Calculated properties

| Formula | Symmetry | System | Method | Remark | Result |
|---|---|---|---|---|---|
| dry ice (CO2) | - | - | rev-vdW-DF2 | - | formation energy -1.37 eV/atom |
| TbAg4Cd | F-43m | (331) surface | r²SCAN | - | surface energy 1.12 J/m2 |
| WMo3Se8 | P-6m2 | Ta on W's site | a hydrogen-like model (on r2SCAN+rVV10's band mass) | a hydrogen-like estimate | defect's acceptor level, above the valence-band top 0.09 eV; defect's deepest level, from the nearer band edge 0.09 eV |
| SrMn2F6 | Pnma, no. 62 | - | r2SCAN+U+rVV10 | - | largest atomic moment 4.20 μB; magnetisation 0.00 T; lead of parallel spins over the best other order -14 meV per magnetic atom |
| ZnMn2O4 | I41/amd | - | r2SCAN+U | - | largest atomic moment 3.33 μB; magnetisation 0.00 T; lead of parallel spins over the best other order -44 meV per magnetic atom |
| AsSe2 | C2, no. 5 | neutral Se vacancy | r2SCAN+rVV10 | - | change of the net moment by a vacancy 0.00 μB |
| Ca2Pd6Be | Fm-3m, no. 225 | - | r²SCAN | - | volume 16.4 Å³/atom |
| TaIr3Al2 | P4/mmm, no. 123 | - | r²SCAN | - | volume 14.2 Å³/atom |
| DyRhGe | Pnma, no. 62 | - | r²SCAN | - | density 10.07 g/cm³; energy above competing phases -30 meV/atom; states at Fermi level 0.40 per eV per atom |
| Sr7PbNb16O32 | Cm, no. 8 | - | r2SCANh | - | calculated band gap with spin-orbit coupling 0.96 eV; density 6.27 g/cm³ |
| Pr4Mg3Rh2 | P2/m, no. 10 | - | r²SCAN | 4f moments left out | magnetic moment 0.00 μB/atom |
| SrNi4O8 (0001) surface | R-3m, no. 166 | slab: large | the study of adsorption in HSE06 (starting from r2SCAN's structures) | - | adsorption energy of NH3 by HSE06 -1.08 eV |
| weberite-type La3TaO7 | - | - | r²SCAN | - | electronic permittivity by r2SCAN 4.48 |
| CuMoO4-III | - | - | r²SCAN | - | elongation of the equilibrium shape 1.47; flatness of the equilibrium shape 1.53; share of the equilibrium shape on its main form of face 32 %; mean surface energy of the equilibrium shape 0.48 J/m²; formation energy of a 5 nm particle -1.602 eV per atom; sphericity of the equilibrium shape 0.81 |
| ThMg4Al2 | P42/mnm, no. 136 | - | r²SCAN | - | formation energy -0.11 eV/atom |
| WPt2 | Immm | (110) surface | RPBE | - | adsorption energy of H by RPBE -0.33 eV |
| MgSi23 | Pm-3n | interstitial Zn | r²SCAN | - | binding energy of one added Zn atom -0.74 eV; voltage for one added Zn atom -0.37 V; volume that one added Zn atom takes up -1.1 Å³; change of the cell's net moment with one Zn atom added 0.00 μB |
| MgNb2O4 | Pbcm, no. 57 | - | HSE06 | - | magnetic moment 0.00 μB/atom |
| Sr3Bi5 | Fdd2, no. 43 | - | RPBE | - | adsorption energy of O by RPBE -0.09 eV; adsorption energy of CO by RPBE -0.33 eV; adsorption energy of O less that of CO by RPBE 0.24 eV |
| stannite-type Cu2CdSiTe4 | - | - | derived from a search for surface states (r2SCAN) | - | share of the crystal's semilocal gap that the face keeps 100 % |
| Cu3AsSe3S (10-1) surface | Cm, no. 8 | - | r²SCAN | - | surface energy 0.32 J/m2 |
| Ta2WSn | P42/mmc, no. 131 | - | r²SCAN | - | calculated band gap 0.00 eV |
| Sr4ZrN4 | P-1, no. 2 | - | DD-r2SCANH with spin-orbit coupling | - | calculated band gap 2.26 eV |
| TiRhSi | Pnma, no. 62 | - | r²SCAN | - | mean energy of a set of vacancies 2.24 eV |
| RbBiSiS4 | P21/c, no. 14 | - | DD-r2SCANH with spin-orbit coupling | - | excess of the least direct gap over the band gap by DD-r2SCANH 0.15 eV |
| B2 YAu | Pm-3m | - | r²SCAN | with spin-orbit coupling | energy above competing phases 54 meV/atom |
| La2SiO4Se | Pbcm, no. 57 | - | r2SCAN+U, at the ground state's structure | - | estimated depth of Ce³⁺'s 5d level below the conduction band 0.63 eV |
| LiGa3As2Te2 | P-4m2, no. 115 | - | r²SCAN | - | formation energy -0.57 eV/atom |
| Cs16Ag7Nd8MgBr48 | Fm-3m, no. 225 | - | HSEsol | - | formation energy -1.75 eV/atom |
| Sc3Tl (100) surface | Pm-3m, no. 221 | - | r²SCAN | - | adsorption energy of whole NH3 in r2SCAN -0.95 eV |
| BaZr(AsO4)2 | C2/m, no. 12 | - | HSE06 | - | calculated least direct gap 5.74 eV; calculated band gap with spin-orbit coupling 5.74 eV |
| NaCdVO4 | Cmcm, no. 63 | - | HSE06 | - | calculated least direct gap 4.70 eV |